DFT results

* low-density a-InGaZnO4 model with ρ = 5.24 g·cm⁻³, O atom (bonded to 2 In and 1 Ga at 1.83 to 2.19 Å), quenched, defect-free, sample ID 4: DFT-r2SCAN (remark: such values missed their lab check; a learned potential made the glass) ¹⁷O NMR quadrupolar coupling parameter C_Q 3.31 MHz, EFG tensor asymmetry 0.64